According to AM05, NaSe₃ (space group Imm2) (remark: doubtful: it includes the strain energy of another functional's geometry) has an energy of formation of -0.4 eV per atom.

At the DFT (PBEsol) level, Cu₄ScY₃ (space group P4/mmm) shows an energy of formation of -0.2 eV per atom.